First-principles data

According to r²SCAN, an O atom (bonded to 1 Ga and 3 Zn; 3.11 Å from the defect) at an O vacancy with one H 4.0 Å away (charge -1; as H on metal; the missing O was bonded to 2 Ga and 2 Zn; the metals nearest to the vacant site are Ga at 1.3 Å, Zn at 1.8 Å, Zn at 2.0 Å, Zn at 3.1 Å and Ga at 3.6 Å) in amorphous InGaZnO_x (In/Ga/Zn molar ratio 1/3/6) (remark: such values missed their lab check; a learned potential made the glass; metals trap two of the electrons, and in HSE06 such forms are almost never as stable as charge +1; includes a lasting rearrangement of the glass) has a ¹⁷O quadrupolar coupling constant C_Q of 2.32 MHz and a quadrupolar asymmetry of 0.76.

At the r2SCAN on HSE06 geometries level, a titanium–magnesium defect pair (Ti_Si–Mg_Si) in 4H-SiC (4H polytype, charge -1, spin 1/2, on the quasi-cubic site of Si and the quasi-cubic site of Si, about C1 symmetry, nucleus: C with 3 Si at 1.81 to 1.82 Å and 1 Mg at 2.07 Å, 3.47 Å from the atom with the most spin) (remark: in a test radical the isotropic part was over 25% off the all-electron value) shows an A_iso(¹³C) of 5.49 MHz and a b(¹³C) (where A∥ = a + 2b) of 4.31 MHz.

According to HSE06//r2SCAN+rVV10, the removal of one surface atom as GeF2(g) on H-terminated Ge(111) (one H per top Ge atom) with 7.2 H per nm² replaced by F (1.25 nm² cell) (remark: not checked against measurements; an upper bound) has a minimum removal energy over the sites sampled, any ligands coming from the surface of 2.83 eV.

According to RPBE-D3//r2SCAN+rVV10, HNMe2 adsorbed on Si(100)-(2×1), with one Br on each dimer atom (coverage 0.85 per nm², intact) (remark: not checked against measurements) has an adsorption energy E_ads (negative = exothermic) of -0.30 eV.

According to RPBE on rescaled r2SCAN geometries, iodine trapped by the iridium vacancy in AlIr (space group #221) (I next to 8 Al and 6 Ir, including the vacancy's formation, I taken from I2 gas, removed Ir referred to the pure element) (remark: not checked against measurements; the real crystal is probably full of vacancies, unlike this ideal one) has a solution energy without ZPE correction of 7.81 eV and a ZPE-corrected solution energy (ZPE from r2SCAN) of 7.83 eV.

According to HSE, Ga vacancy near the pseudomorphic Al0.5Ga0.5N/GaN(0001) interface (1.6 Å into the Al0.5Ga0.5N from interface 1, the Ga face, (0001), of GaN against Al0.5Ga0.5N, at a site bonded to 4 N, Fermi level at the VBM of GaN, against α-Ga) (remark: one site in one model; the defect moves or rebonds away from this site; a hybrid's energy for a metal is a doubtful reference; not checked against measurements) has a formation energy, charge state +3 of 5.59 eV and a formation energy, charge state +2 of 6.53 eV.

At the r2SCAN+rVV10 level, an isolated Ni adatom on strained Ru(0001) (in-plane εxx = εyy = −3%) shows a shortest distance to an Ru atom at the transition state of the lowest-barrier hop of 2.35 angstrom, a perpendicular height at the transition state for the most favourable hop, referenced to the clean surface's highest atom of 1.91 angstrom, a Bader charge at the transition state of the lowest-barrier hop of 0.11 e and a Hirshfeld spin moment (absolute value) of the diffusing adatom at the top of the lowest hopping barrier of 0.88 μ_B.

According to GGA-PBEsol, Ga-Y co-doped wurtzite AlN with 12.5% Ga and 12.5% Y on the cation sites (stress-free, one quasi-random Al36Ga6Y6N48 cell, uniform polarization reversal through the layered hexagonal structure) (remark: the same calculation in r2SCAN+rVV10 missed its lab check; real films switch at far lower fields) has an intrinsic coercive field for forward switching, from the steepest slope of the energy path of 24.8 MV/cm and a homogeneous-switching coercive field from the path's steepest slope, backward of 25.2 MV/cm.

According to r2SCAN ΔSCF on r2SCAN+rVV10 geometries, a surface Ir atom (bonded to 9 Ir, and to S of the adsorbate; 1.1 Å below the adsorbate-free surface's top heavy atom) beside reacted SOCl2 (split into ClOS (on Ir and O) and Cl (on Ir)) on Ir(111)-(2×2) with 0.25 ML of O in fcc sites (coverage 0.98 per nm²) (remark: other products may be lower) has an EB(Ir 4f7/2) (EF = 0, calibrated to one experimental line) of 60.67 eV, an Ir 4f7/2 BE shift from the substrate signal of -0.14 eV, an initial-state contribution to the substrate-referenced iridium 4f7/2 binding-energy shift of -0.32 eV and an Ir 4f7/2 XPS shift due to final-state effects, measured from the substrate's own peak of 0.18 eV.

At the TASK level, O_i near the a-HfO2/a-In2O3 interface (6.8 Å into the amorphous In2O3 from interface 1, bonded to 1 In + 2 O at charge +2, bonded to 4 In at charge -2) (remark: one site in one model; the glass itself may hold the carrier; the defect moves or rebonds away from this site; its depth differs with its charge; the same calculation in HSE06 missed its lab check) shows an Et − Ev (+2/0), a-In2O3 of 0.64 eV.

At the HSE level, Ag on Sn's site in rutile SnO2 (space group P42/mnm) (net spin 2 μB at charge -1 and 1 μB at charge -2) (remark: such values missed their lab check) shows a relaxation energy in charge state -1, from the equilibrium geometry of charge state -2 of 0.85 eV, a Huang–Rhys factor S for relaxation in charge state -1 from the geometry of charge state -2 of 15, an effective phonon energy at charge -1, -1/-2 configuration coordinate of 49 meV, a relaxation energy in charge state -2, from the equilibrium geometry of charge state -1 of 0.89 eV, a Huang–Rhys factor S for relaxation in charge state -2 from the geometry of charge state -1 of 17 and an effective phonon energy at charge -2, -1/-2 configuration coordinate of 46 meV.

According to r²SCAN, a vacancy–phosphorus defect pair (Vac_O–P_Si) in zircon (ZrSiO4) (charge +1) has a Bader effective charge of an individual O atom at a distance of 1.9 Å from the defect center of -1.47 e, a q_Bader(O) averaged over 2 atoms 2.1 Å from the defect center of -1.46 e, a Bader effective charge of an individual Zr atom at a distance of 2.6 Å from the defect center of 2.72 e, a Bader effective charge of an individual Zr atom at a distance of 2.8 Å from the defect center of 2.70 e, a q_Bader(O) averaged over 2 atoms 2.9 Å from the defect center of -1.49 e and a q_Bader(O) averaged over 2 atoms 3.0 Å from the defect center of -1.48 e.

According to optB88-vdW on rev-vdW-DF2 geometries, an ordered monolayer of the carboxylic acid C12H22O2 (R-COOH → RCOO* + ½ H2, R = undec-10-enyl) on bare NiAl(110) (4.33 molecules per nm², 1 per cell) (remark: this kind of calculation missed its lab check; such changes were mostly too negative; noisy by about 0.05 eV) has a ΔWF upon coating of -1.46 eV.

According to PBEsol ΔSCF on r2SCAN+rVV10 geometries, a surface In atom (bonded to 4 O, and to 2 F of the adsorbate; 1.2 Å below the adsorbate-free surface's top heavy atom) beside reacted F2 (split into 2 × F (on In)) on bixbyite In2O3 exposing an adsorbate-free (111) plane (coverage 0.56 per nm²) (remark: its lab check passed, but had no case like this; other products may be lower) has an In 3d5/2 BE shift from the substrate signal of 0.60 eV.

According to r2SCAN+rVV10//rev-vdW-DF2, MoI4 adsorbed on Mo(110) precovered with 10.7 NH per nm² (1.12 nm² cell) (remark: the same calculation in rev-vdW-DF2 missed its lab check on clean surfaces; the layer rearranges into a higher form than its reference, and a lower one may exist) has an E_ads (negative if bound) of -2.96 eV.

At the rev-vdW-DF2 on r2SCAN+rVV10 geometries level, the reaction Si-H + NH3 → Si-NH2 + H2 of one molecule with one Si-H bond in hydrogenated amorphous silicon (a-Si:H) containing 10% hydrogen (H12Si108 supercell) (at one 1.5 Å bond picked as typical, with the attacked Si bonded to H at 1.50, Si at 2.33, Si at 2.35 and Si at 2.48 Å, and the leaving H to 1 Si) (remark: barely checked against measurements; a learned potential made the glass; some cells of the glass have a lower form; probably about 0.2 eV too low, to judge by coupled cluster on molecules; the highest of 2 saddles) shows a transition state energy ETS (referenced to the free gas and pristine glass) of 1.10 eV.

At the ωB97M-V//ωB97X-D3(BJ) level, the gas-phase dissociative electron attachment e⁻ + Nb(O)H(OiPr)2 → Nb(O)H(OiPr)⁻ + OiPr (remark: not checked against measurements; a ground state's spin is unsure) shows a thermodynamic threshold energy at 0 K of 3.76 eV.

According to r²SCAN, an In atom (bonded to 5 O; 3.91 Å from the defect) at an O vacancy (charge 0; the missing O was bonded to 2 In and 2 Zn; nearest metals Zn at 1.6 Å, Zn at 1.7 Å, In at 2.0 Å, In at 2.3 Å and Ga at 3.3 Å) in amorphous InGaZnO_x (In/Ga/Zn molar ratio 5/1/3) (remark: not checked against measurements; a learned potential made the glass; the structure isn't a minimum in HSE06; with the core hole its sign may differ) has an initial-state ΔBE(In 1s) vs. the In mean in the defect-free film of -0.20 eV and an In 1s binding energy shift without final-state effects, relative to the same atom in the absence of the defect of 0.00 eV.

At the r²SCAN level, Y/Mo co-doped tetragonal HfO2 (P42/nmc) with 12.5% Y and 6.25% Mo on the cation sites (stress-free, one quasi-random Hf26Y4Mo2O64 cell) (remark: not checked against measurements; the tetragonal cell is distorted, and is tetragonal only on average) shows an ε∞ (mean) of 4.79.

According to rev-vdW-DF2, SiH3Cl(ads) → SiH3(ads) + Cl(ads) over EtCp-precovered (1.9 per nm²) Co/Si-terminated CoSi(100) (1.56 nm² cell) (remark: this method missed its lab check on clean surfaces' barriers; it may split as it lands) has an energy barrier for the surface reaction from the adsorbed initial state of 0.36 eV.

At the HSE06 on r2SCAN geometries level, an O atom (bonded to 1 In, 1 Ga and 1 Zn; 3.52 Å from the defect) at interstitial H (charge -1; as a hydroxyl; nearest metals Ga at 2.4 Å, In at 2.5 Å, In at 2.8 Å, In at 3.0 Å and In at 3.6 Å) in amorphous In-Ga-Zn oxide (In:Ga:Zn = 3:2:1) (remark: such values missed their lab check; a learned potential made the glass; it may ionize in a larger cell; metals trap two of the electrons, and in HSE06 such forms are almost never as stable as charge +1) shows a ¹⁷O quadrupolar coupling constant C_Q of 4.15 MHz.

According to GGA-PBEsol, the band of the O-H stretch of OH bonded to Si (the higher in wavenumber of 2 such; one mode per cell) at the reacting site before the step La-O-H* + HfCl4 → La-O-HfCl3* + HCl (earlier: LaCp3 binds at O-H and loses Cp as CpH, then H2O replaces the grafted group's Cp with OH, releasing CpH (twice)) on SiO2(101) (α-cristobalite, 4.9 single silanols/nm²) (1.6 nm² cell) (remark: not checked against measurements; other bonds also changed, which the equation doesn't show) has an IR intensity per cell from the dynamic dipole normal to the surface of 47 km/mol.

At the PBEsol on HSE06 geometries level, substitutional technetium (Tc_C) in cubic diamond (C) (charge 0, spin 1/2, about D2d symmetry, nucleus: C with 4 C at 1.51 to 1.56 Å, 2.57 Å from the atom with the most spin, mean of 4 alike) shows an A_iso(¹³C) of 41.0 MHz, a b(¹³C) (where A∥ = a + 2b) of 3.11 MHz and an atomic spin population (Voronoi partitioning) of 0.025 electrons.

At the PBEsol ΔSCF on r2SCAN+rVV10 geometries level, a surface Si atom (bonded to 3 N, and to F of the adsorbate; 0.2 Å below the adsorbate-free surface's top heavy atom; one of 3 alike) beside reacted ClF3 (split into Cl (on N) and 3 × F (on Si)) on bare β-Si3N4 (0001) surface (coverage 0.67 per nm²) (remark: its lab check passed, but had no case like this; the surface is metastable, as it has a lower form; other products may be lower) shows a Si 2p3/2 binding energy (referenced to the vacuum level of the adsorbate-free surface, calibrated to one measured line) of 106.68 eV and a Si 2p3/2 BE shift from the substrate signal of -0.05 eV.